{"formula": "Zn2CrO4", "sg": "C2/c", "xc": "HSE06", "remark": "doubtful: two programs disagree under PBEsol", "⟨d_NN⟩ (Cr site, 4-fold coordination) [Å]": 1.770}
{"formula": "CrRuBr6", "sg": "C2/m", "xc": "r2SCAN+rVV10", "⟨d_NN⟩ (Cr site, 4-fold coordination) [Å]": 2.504}
{"formula": "Ca2Cr2N3", "sg": "C2/m", "xc": "PBEsol", "⟨d_NN⟩ (Cr site, 4-fold coordination) [Å]": 1.898}